Calculated properties

Calculations on rhenium substituting for bismuth in kawazulite (Bi2SeTe2) (1 out of 14) with hybrid DFT (HSE06) (remark: doubtful: the k-mesh, or the interpolation on it, may be too coarse) yield a calculated width of the largest electronic gap close to EF of 0.334 eV. As measured, Bi2SeTe2 (R-3m) has a band gap of 0.3 eV (n-type).